First-principles data

formula; space group; theory; remark; energy relative to the composition-weighted average of CdInPSe and ZnInPSe in their R3m forms [meV atom⁻¹]
Zn2CdIn3P3Se3; Cm; LDA; doubtful: it includes the strain energy of another functional's geometry; -2.52